First-principles data

crystal & case & functional & remark & result \\
\hline
amorphous Ga-Zn oxide (Ga:Zn = 5:1) & Ga atom (bonded to 4 O; 3.73 Å from the defect) at interstitial H (charge -1; as a hydroxyl; nearest metals Zn at 2.5 Å, Ga at 2.5 Å, Ga at 2.5 Å, Ga at 2.6 Å and Ga at 2.8 Å) & HSE06 on r²SCAN geometries & such values missed their lab check; a learned potential made the glass; metals trap two of the electrons; includes a lasting rearrangement of the glass & NQCC C_Q for Ga-71 -21.7 MHz \\
Ga$_{2}$O$_{3}$ in the amorphous phase & Ga atom (bonded to 5 O; 2.51 Å from the defect) at interstitial H (charge +1; as a hydroxyl; nearest metals Ga at 2.3 Å, Ga at 2.4 Å, Ga at 2.4 Å, Ga at 2.5 Å and Ga at 2.9 Å) & r2SCAN meta-GGA & such values missed their lab check; a learned potential made the glass & NQCC C_Q for Ga-71 -12.5 MHz; quadrupole asymmetry parameter η 0.58 \\
amorphous indium gallium oxide with an atomic In:Ga ratio of 3:1 & Ga atom (with a share of the trapped electrons; neighbours O at 1.86, 1.92 and 2.02 Å; nearest metal In at 2.68 Å; 2.37 Å from the defect) at interstitial H (charge -1; as a hydroxyl; nearest metals Ga at 2.3 Å, Ga at 2.4 Å, In at 2.8 Å, In at 3.0 Å and In at 3.1 Å) & r2SCAN meta-GGA & such values missed their lab check; a learned potential made the glass; it may ionize in a larger cell; metals trap two of the electrons, and in HSE06 such forms are almost never as stable as charge +1 & NQCC C_Q for Ga-71 -16.7 MHz; quadrupole asymmetry parameter η 0.61 \\
non-crystalline In–Ga–Zn oxide with [In]:[Ga]:[Zn] = 2:3:1 & Ga atom (neighbours O at 1.79, 1.84, 1.88 and 1.89 Å; nearest metal Ga at 2.96 Å; 1.93 Å from the defect) at an O vacancy (charge +2; the missing O was bonded to 1 In and 2 Ga; nearest metals Ga at 1.9 Å, Ga at 2.3 Å, In at 2.5 Å, In at 3.0 Å and Ga at 3.2 Å) & LAK on r²SCAN geometries & such values missed their lab check; a learned potential made the glass & NQCC C_Q for Ga-71 19.7 MHz; quadrupole asymmetry parameter η 0.41 \\
amorphous indium gallium oxide with an atomic In:Ga ratio of 1:5 & Ga atom (bonded to 4 O; to 5 O without the defect; 2.49 Å from the defect) at an O vacancy (charge +2; the missing O was bonded to 3 Ga; nearest metals Ga at 2.1 Å, Ga at 2.5 Å, Ga at 2.8 Å, Ga at 3.1 Å and Ga at 3.2 Å) & LAK on r²SCAN geometries & such values missed their lab check; a learned potential made the glass & NQCC C_Q for Ga-71 16.9 MHz \\
amorphous gallium zinc oxide with an atomic Ga:Zn ratio of 1:1 & Ga atom (bonded to 4 O at 1.80 to 1.90 Å) (the higher in coupling of 2 such), quenched, defect-free, sample ID 4 & HSE06 on r²SCAN geometries & such values missed their lab check; a learned potential made the glass; the sign means little, as η is near 1 & NQCC C_Q for Ga-71 14.0 MHz \\
amorphous Ga-Zn oxide (Ga:Zn = 2:1) & Ga atom (bonded to 5 O; 3.51 Å from the defect) at an O vacancy (charge +2; the missing O was bonded to 3 Ga and 1 Zn; nearest metals Ga at 2.4 Å, Ga at 2.4 Å, Ga at 2.5 Å, Zn at 2.7 Å and Zn at 3.0 Å) & HSE06 on r²SCAN geometries & such values missed their lab check; a learned potential made the glass; includes a lasting rearrangement of the glass & NQCC C_Q for Ga-71 14.3 MHz \\
amorphous indium gallium oxide with an atomic In:Ga ratio of 1:2 & Ga atom (bonded to 4 O; 1.79 Å from the defect) at an O vacancy (charge +2; the missing O was bonded to 1 In and 3 Ga; nearest metals Ga at 1.8 Å, Ga at 2.3 Å, In at 2.8 Å, Ga at 3.2 Å and Ga at 3.5 Å) & LAK on r²SCAN geometries & such values missed their lab check; a learned potential made the glass & NQCC C_Q for Ga-71 17.1 MHz \\
non-crystalline In–Ga–Zn oxide with [In]:[Ga]:[Zn] = 1:4:1 & Ga atom (bonded to 5 O; to 4 O without the defect; 3.68 Å from the defect) at an O vacancy (charge 0; the missing O was bonded to 3 Ga; nearest metals Ga at 1.4 Å, Ga at 1.7 Å, Ga at 2.0 Å, Ga at 3.3 Å and Ga at 3.7 Å) & HSE06 on r²SCAN geometries & such values missed their lab check; a learned potential made the glass; includes a lasting rearrangement of the glass & NQCC C_Q for Ga-71 -12.2 MHz \\
amorphous gallium zinc oxide with an atomic Ga:Zn ratio of 1:2 & Ga atom (bonded to 4 O at 1.81 to 1.98 Å), quenched, defect-free, sample ID 7 & HSE06 on r²SCAN geometries & such values missed their lab check; a learned potential made the glass & NQCC C_Q for Ga-71 24.2 MHz \\
non-crystalline In–Ga–Zn oxide with [In]:[Ga]:[Zn] = 1:3:2 & Ga atom (bonded to 5 O; 2.79 Å from the defect) at interstitial H (charge -1; as a hydroxyl; nearest metals Ga at 2.4 Å, Ga at 2.7 Å, Ga at 2.7 Å, In at 2.7 Å and In at 2.8 Å) & LAK on r²SCAN geometries & such values missed their lab check; a learned potential made the glass; metals trap two of the electrons, and in HSE06 such forms are almost never as stable as charge +1 & NQCC C_Q for Ga-71 15.5 MHz \\
non-crystalline In–Ga–Zn oxide with [In]:[Ga]:[Zn] = 3:1:1 & Ga atom (bonded to 4 O; 3.73 Å from the defect) at interstitial H (charge +1; as a hydroxyl; nearest metals In at 2.5 Å, Ga at 2.6 Å, In at 2.7 Å, In at 2.7 Å and In at 2.7 Å) & r2SCAN meta-GGA & such values missed their lab check; a learned potential made the glass & NQCC C_Q for Ga-71 12.7 MHz; quadrupole asymmetry parameter η 0.65 \\
amorphous indium gallium oxide with an atomic In:Ga ratio of 1:1 & Ga atom (bonded to 5 O at 1.94 to 2.03 Å), quenched, defect-free, sample ID 8 & HSE06 on r²SCAN geometries & such values missed their lab check; a learned potential made the glass & NQCC C_Q for Ga-71 21.1 MHz \\
amorphous gallium zinc oxide with an atomic Ga:Zn ratio of 1:5 & Ga atom (bonded to 4 O; 2.88 Å from the defect) at an O vacancy holding two H (charge +2; as one H on metal and a hydroxyl; the missing O was bonded to 2 Ga and 1 Zn; nearest metals Ga at 1.7 Å, Zn at 2.0 Å, Ga at 2.9 Å, Zn at 3.0 Å and Ga at 3.3 Å) & HSE06 on r²SCAN geometries & such values missed their lab check; a learned potential made the glass & NQCC C_Q for Ga-71 -16.9 MHz \\
amorphous indium gallium oxide with an atomic In:Ga ratio of 2:1 & Ga atom (neighbours O at 1.82, 1.85 and 1.86 Å; H at 1.57 Å; nearest metal Ga at 3.14 Å; 1.57 Å from the defect) at an O vacancy holding one H (charge -1; as H on metal; the missing O was bonded to 1 In and 2 Ga; nearest metals In at 1.7 Å, Ga at 1.9 Å, Ga at 2.4 Å, In at 3.2 Å and Ga at 3.4 Å) & r2SCAN meta-GGA & such values missed their lab check; a learned potential made the glass; it may ionize in a larger cell; metals trap two of the electrons, and in HSE06 such forms are almost never as stable as charge +1 & NQCC C_Q for Ga-71 8.0 MHz; quadrupole asymmetry parameter η 0.42 \\
non-crystalline In–Ga–Zn oxide with [In]:[Ga]:[Zn] = 2:1:1 & Ga atom (bonded to 5 O; 2.43 Å from the defect) at interstitial H (charge -1; as a hydroxyl; nearest metals Ga at 2.4 Å, In at 2.5 Å, Ga at 2.7 Å, Zn at 2.7 Å and In at 2.7 Å) & HSE06 on r²SCAN geometries & such values missed their lab check; a learned potential made the glass; metals trap two of the electrons, and in HSE06 such forms are almost never as stable as charge +1; includes a lasting rearrangement of the glass & NQCC C_Q for Ga-71 -16.2 MHz \\
amorphous In-Ga-Zn oxide (In:Ga:Zn = 1:3:6) & Ga atom (bonded to 4 O; 2.90 Å from the defect) at an O vacancy holding one H (charge -1; as H on metal; the missing O was bonded to 1 In, 1 Ga and 2 Zn; nearest metals Zn at 1.9 Å, Zn at 2.0 Å, Ga at 2.0 Å, In at 2.2 Å and Zn at 2.8 Å) & HSE06 on r²SCAN geometries & such values missed their lab check; a learned potential made the glass; it may ionize in a larger cell; metals trap two of the electrons, and in HSE06 such forms are almost never as stable as charge +1 & NQCC C_Q for Ga-71 13.4 MHz \\
amorphous In-Ga-Zn oxide (In:Ga:Zn = 3:2:1) & Ga atom (bonded to 4 O; 3.93 Å from the defect) at interstitial H (charge -1; as H on metal; nearest metals Ga at 1.5 Å, In at 2.3 Å, Ga at 3.4 Å, Ga at 3.7 Å and Zn at 3.8 Å) & LAK on r²SCAN geometries & such values missed their lab check; a learned potential made the glass; usually not the lowest form at this charge; includes a lasting rearrangement of the glass & NQCC C_Q for Ga-71 13.7 MHz \\
non-crystalline In–Ga–Zn oxide with [In]:[Ga]:[Zn] = 5:1:6 & Ga atom (bonded to 4 O at 1.85 to 1.90 Å), quenched, defect-free, sample ID 5 & HSE06 on r²SCAN geometries & such values missed their lab check; a learned potential made the glass; the sign means little, as η is near 1 & NQCC C_Q for Ga-71 25.9 MHz \\
non-crystalline In–Ga–Zn oxide with [In]:[Ga]:[Zn] = 2:1:3 & Ga atom (bonded to 5 O; 2.90 Å from the defect) at interstitial H (charge -1; as a hydroxyl; nearest metals Zn at 2.3 Å, In at 2.5 Å, Zn at 2.6 Å, In at 2.8 Å and In at 2.8 Å) & LAK on r²SCAN geometries & such values missed their lab check; a learned potential made the glass; it may ionize in a larger cell; metals trap two of the electrons, and in HSE06 such forms are almost never as stable as charge +1 & NQCC C_Q for Ga-71 17.2 MHz \\